First-principles data

| formula | symmetry | system | functional | remark | result |
|---|---|---|---|---|---|
| 15R-silicon carbide | - | ε$_{biax}$ = +1.5% in the (0001) plane, all other strains zero | PET-OMat-S (machine-learned potential) | - | E$_{strain}$ 8.224 meV atom⁻¹; ⟨σ$_{∥}$⟩ (tension positive) 8.089 GPa |
| SnPtS$_{4}$ | - | two-dimensional crystal, in-plane ε$_{xx}$ = ε$_{yy}$ = +2.4% | HSE06@PBE | - | electron affinity χ 4.62 eV |
| MoTaW$_{2}$ | Cmm2 | - | PET-OMat-S (machine-learned potential) | - | volume 16.5 Å³/atom |
| MgZn$_{5}$O$_{6}$ | Cm | +2.4% axial strain in the [100] direction | GGA-PBE | - | m$_{e}$* 0.19 m0 |
| MnPtAgSn | F-43m | on the lattice of MnPtAgGe | PW91 | - | net magnetic moment μ 0.96 μB/atom |
| TaNbSi$_{2}$ | R$\bar{3}$m | - | MACE-MPA-0 (machine-learned potential) | without LO-TO splitting | maximum zone-center phonon frequency (no LO-TO splitting) 353 cm-1 |
| YNi | Pm$\bar{3}$m | - | GGA-PBE | - | formation energy -0.39 eV/atom |
| CrTiCN | P4/mmm | - | GGA-PBE | not the ground state | net magnetic moment μ 0.59 μB/atom |
| Ba$_{3}$MnPtO$_{6}$ | R$\bar{3}$c | - | r²SCAN | - | maximum local spin moment 4.490 Bohr magnetons |
| PdAu$_{4}$Cu$_{3}$Sn$_{4}$ | C2/m | -1.6% axial strain in the [010] direction | WC | - | density of states N(E) averaged over approximately E$_{F}$ ± 0.4 eV 0.353 states/eV per atom |
| InGaN$_{2}$ | P3m1 | at the lattice parameters of InScN$_{2}$ | r²SCAN | - | average nearest-neighbor distance 2.057 angstrom; average nearest-neighbor distance at the 4-coordinate Ga site 2.088 angstrom |
| Ga5P2As2Sb | Cm | -3% biaxial strain in the (001) plane | MACE-MPA-0 (machine-learned potential) | - | volume 22.7 Å³/atom |